When the Ir(Co) defect in Mg2Co3CuO8 in R3m (1 of 6 replaced) is calculated with vdW-DF-C09 (remark: doubtful: the moment doesn't fit the electron count, so bands are partly filled on this k-mesh), the net spin moment of the cell is 3.021 μB and the largest spin moment on one atom is 0.380 μB.
When the Li(Ti) defect in rutile titanium dioxide (1 of 16 replaced) is calculated with PBEsol (remark: doubtful: the moment doesn't fit the electron count, so bands are partly filled on this k-mesh), the net spin moment of the cell is 0.647 μB and the largest spin moment on one atom is 0.041 μB.
When the Ag(Fe) defect in Fe2P2O7 (ferrous pyrophosphate) in C2/m (1 of 6 replaced) is calculated with PBEsol+SOC, the net spin moment of the cell is 20.99 μB, the largest spin moment on one atom is 3.743 μB and the largest orbital moment on one atom, in size is 0.129 μB.
When Al substituting for V in tetragonal LaVO4 in I41/amd (1 in 8) is calculated with DD-r2SCANH, the net spin moment of the cell is 2 μB and the largest spin moment on one atom is 0.437 μB.
We ran DD-RSH-CAM on the Cl(S) defect in Cu2GaAlS2Se2 in C2 (Cl doping level: 25%) (remark: doubtful) and found that its net spin moment of the cell is 0.500 μB and its largest spin moment on one atom is 0.141 μB.
When the V(Cd)× defect in LiCdBO3 (lithium cadmium borate) in P-6 (periodic cell with 36 atoms) is calculated with PBEsol+SOC (remark: doubtful: the moment doesn't fit the electron count, so bands are partly filled on this k-mesh), the net spin moment of the cell is 1.751 μB, the largest spin moment on one atom is 0.394 μB and the largest orbital moment on one atom, in size is 0.003 μB.
We ran LDA on the Nb(i)× defect in TaNbO5 in P2/m (periodic cell with 28 atoms) (remark: doubtful) and found that its net spin moment of the cell is 0.053 μB and its largest spin moment on one atom is 0.030 μB.
We ran N12 on the Mo(Zn) defect in ZnO (zinc oxide) (1 of 18 replaced) (remark: doubtful) and found that its net spin moment of the cell is 2 μB.